Calculated properties

SnLaTe (space group No. 129) by r2SCAN+rVV10 → imaginary part of the interband dielectric function at 3 eV 8.4, imaginary part of the interband dielectric function at 5 eV 10
AgCuY₂ (space group No. 225) by DFT (r2SCAN) → imaginary part of the interband dielectric function at 0.5 eV 50, imaginary part of the interband dielectric function at 0.75 eV 51, imaginary part of the interband dielectric function at 1 eV 29, imaginary part of the interband dielectric function at 1.25 eV 10, imaginary part of the interband dielectric function at 1.5 eV 6.3, imaginary part of the interband dielectric function at 2 eV 5.8
SnNb₄Ta₃ (space group No. 123) by DFT (r2SCAN) → imaginary part of the interband dielectric function at 0.5 eV 75, imaginary part of the interband dielectric function at 0.75 eV 50, imaginary part of the interband dielectric function at 1 eV 52, imaginary part of the interband dielectric function at 1.25 eV 41, imaginary part of the interband dielectric function at 1.5 eV 32, imaginary part of the interband dielectric function at 2 eV 19
PdLaGeSi (space group No. 63) by DFT (r2SCAN) → imaginary part of the interband dielectric function at 3 eV 12, imaginary part of the interband dielectric function at 5 eV 7.5
Yb₂BaSb₂ (space group No. 164) by r2SCAN+rVV10 → imaginary part of the interband dielectric function at 0.5 eV 7.8, imaginary part of the interband dielectric function at 0.75 eV 4.5, imaginary part of the interband dielectric function at 1 eV 2.9, imaginary part of the interband dielectric function at 1.25 eV 3.2, imaginary part of the interband dielectric function at 1.5 eV 2.9, imaginary part of the interband dielectric function at 2 eV 2.7
Ir₆ZrSc₅ (space group No. 71) by DFT (r2SCAN) → imaginary part of the interband dielectric function at 3 eV 8.1, imaginary part of the interband dielectric function at 5 eV 18
RhVTa (space group No. 38) by DFT (r2SCAN) → imaginary part of the interband dielectric function at 3 eV 22, imaginary part of the interband dielectric function at 5 eV 13
Zn₂Rh₅Hf (space group No. 139) by DFT (r2SCAN) → imaginary part of the interband dielectric function at 0.5 eV 63, imaginary part of the interband dielectric function at 0.75 eV 53, imaginary part of the interband dielectric function at 1 eV 49, imaginary part of the interband dielectric function at 1.25 eV 45, imaginary part of the interband dielectric function at 1.5 eV 41, imaginary part of the interband dielectric function at 2 eV 33
CaPd5Ge2 (space group Immm) by DFT (r2SCAN) → imaginary part of the interband dielectric function at 0.5 eV 49, imaginary part of the interband dielectric function at 0.75 eV 44, imaginary part of the interband dielectric function at 1 eV 35, imaginary part of the interband dielectric function at 1.25 eV 30, imaginary part of the interband dielectric function at 1.5 eV 27, imaginary part of the interband dielectric function at 2 eV 18
EuSi₂ (europium disilicide) (space group No. 191) by DFT (r2SCAN) → imaginary part of the interband dielectric function at 3 eV 7.9, imaginary part of the interband dielectric function at 5 eV 11
Ga₃Rh₄La₂Ca (space group No. 115) by DFT (r2SCAN) → imaginary part of the interband dielectric function at 3 eV 14, imaginary part of the interband dielectric function at 5 eV 5.5
In₃Mg₆Sr₂ (space group No. 189) by DFT (r2SCAN) → imaginary part of the interband dielectric function at 0.5 eV 100, imaginary part of the interband dielectric function at 0.75 eV 56, imaginary part of the interband dielectric function at 1 eV 31, imaginary part of the interband dielectric function at 1.25 eV 25, imaginary part of the interband dielectric function at 1.5 eV 21, imaginary part of the interband dielectric function at 2 eV 14
Co₂VTi (space group No. 123) by DFT (r2SCAN) → imaginary part of the interband dielectric function at 3 eV 33, imaginary part of the interband dielectric function at 5 eV 9.9
In₂ZnMgSr (space group No. 119) by DFT (r2SCAN) → imaginary part of the interband dielectric function at 0.5 eV 26, imaginary part of the interband dielectric function at 0.75 eV 18, imaginary part of the interband dielectric function at 1 eV 13, imaginary part of the interband dielectric function at 1.25 eV 13, imaginary part of the interband dielectric function at 1.5 eV 16, imaginary part of the interband dielectric function at 2 eV 23
Ni₂AsSe₂ (space group No. 194) by r2SCAN+rVV10 → imaginary part of the interband dielectric function at 3 eV 9.9, imaginary part of the interband dielectric function at 5 eV 7.6
IrCo (space group No. 166) by DFT (r2SCAN) → imaginary part of the interband dielectric function at 0.5 eV 116, imaginary part of the interband dielectric function at 0.75 eV 95, imaginary part of the interband dielectric function at 1 eV 69, imaginary part of the interband dielectric function at 1.25 eV 52, imaginary part of the interband dielectric function at 1.5 eV 45, imaginary part of the interband dielectric function at 2 eV 31
MgY₃C₄ (space group No. 71) by DFT (r2SCAN) → imaginary part of the interband dielectric function at 3 eV 5.5, imaginary part of the interband dielectric function at 5 eV 7.2
In₄Au₃RhSr₂ (space group No. 115) by DFT (r2SCAN) → imaginary part of the interband dielectric function at 3 eV 6.6, imaginary part of the interband dielectric function at 5 eV 4.8
ScMg3Zn8 (space group P3m1) by DFT (r2SCAN) → imaginary part of the interband dielectric function at 3 eV 16, imaginary part of the interband dielectric function at 5 eV 3.7
Sc4RhAg (space group F-43m) by DFT (r2SCAN) → imaginary part of the interband dielectric function at 0.5 eV 73, imaginary part of the interband dielectric function at 0.75 eV 35, imaginary part of the interband dielectric function at 1 eV 29, imaginary part of the interband dielectric function at 1.25 eV 29, imaginary part of the interband dielectric function at 1.5 eV 22, imaginary part of the interband dielectric function at 2 eV 26
Ni₄Ca₃As₄ (space group No. 71) by DFT (r2SCAN) → imaginary part of the interband dielectric function at 3 eV 6.2, imaginary part of the interband dielectric function at 5 eV 7.0
Y4Mg3Au (space group P4/mmm) by DFT (r2SCAN) → imaginary part of the interband dielectric function at 0.5 eV 48, imaginary part of the interband dielectric function at 0.75 eV 32, imaginary part of the interband dielectric function at 1 eV 24, imaginary part of the interband dielectric function at 1.25 eV 20, imaginary part of the interband dielectric function at 1.5 eV 18, imaginary part of the interband dielectric function at 2 eV 15
InSnSb2 (space group R-3m) by r2SCAN+rVV10 → imaginary part of the interband dielectric function at 0.5 eV 25, imaginary part of the interband dielectric function at 0.75 eV 11, imaginary part of the interband dielectric function at 1 eV 15, imaginary part of the interband dielectric function at 1.25 eV 53, imaginary part of the interband dielectric function at 1.5 eV 72, imaginary part of the interband dielectric function at 2 eV 28
Cu₂MgLaGe₂ (space group No. 164) by DFT (r2SCAN) → imaginary part of the interband dielectric function at 0.5 eV 44, imaginary part of the interband dielectric function at 0.75 eV 18, imaginary part of the interband dielectric function at 1 eV 16, imaginary part of the interband dielectric function at 1.25 eV 15, imaginary part of the interband dielectric function at 1.5 eV 15, imaginary part of the interband dielectric function at 2 eV 15
B1 gadolinium(III) nitride by DFT (r2SCAN) → imaginary part of the interband dielectric function at 3 eV 4.8, imaginary part of the interband dielectric function at 5 eV 5.3
Zn₉Mg₂Sc (space group No. 166) by DFT (r2SCAN) → imaginary part of the interband dielectric function at 0.5 eV 81, imaginary part of the interband dielectric function at 0.75 eV 54, imaginary part of the interband dielectric function at 1 eV 40, imaginary part of the interband dielectric function at 1.25 eV 39, imaginary part of the interband dielectric function at 1.5 eV 33, imaginary part of the interband dielectric function at 2 eV 35
Ca2AgGe2Si (space group Fmmm) by DFT (r2SCAN) → imaginary part of the interband dielectric function at 3 eV 14, imaginary part of the interband dielectric function at 5 eV 7.1
La6Zn5In (space group Cmmm) by DFT (r2SCAN) → imaginary part of the interband dielectric function at 0.5 eV 40, imaginary part of the interband dielectric function at 0.75 eV 26, imaginary part of the interband dielectric function at 1 eV 33, imaginary part of the interband dielectric function at 1.25 eV 37, imaginary part of the interband dielectric function at 1.5 eV 29, imaginary part of the interband dielectric function at 2 eV 21
Zn₆Au₂Cu₃ (space group No. 44) by DFT (r2SCAN) → imaginary part of the interband dielectric function at 0.5 eV 111, imaginary part of the interband dielectric function at 0.75 eV 74, imaginary part of the interband dielectric function at 1 eV 34, imaginary part of the interband dielectric function at 1.25 eV 22, imaginary part of the interband dielectric function at 1.5 eV 17, imaginary part of the interband dielectric function at 2 eV 13
Al₃Ga₄Zn₄ (space group No. 2) by DFT (r2SCAN) → imaginary part of the interband dielectric function at 0.5 eV 148, imaginary part of the interband dielectric function at 0.75 eV 91, imaginary part of the interband dielectric function at 1 eV 66, imaginary part of the interband dielectric function at 1.25 eV 52, imaginary part of the interband dielectric function at 1.5 eV 43, imaginary part of the interband dielectric function at 2 eV 34
Ru₆Ta₇B₈ (space group No. 175) by DFT (r2SCAN) → imaginary part of the interband dielectric function at 3 eV 23, imaginary part of the interband dielectric function at 5 eV 13
Mg8In3 (space group C2/m) by DFT (r2SCAN) → imaginary part of the interband dielectric function at 3 eV 4.5, imaginary part of the interband dielectric function at 5 eV 0.94